Computed values

formula, space group, case, method, theoretical band-gap energy [eV]
tetragonal ordered TiFeRhAl0.5Ga0.5, P-4m2, -, WC, 0.00
SnHg3Se4, I-42m, "+2% uniaxial strain along [100], other dimensions held", HSE06, 0.76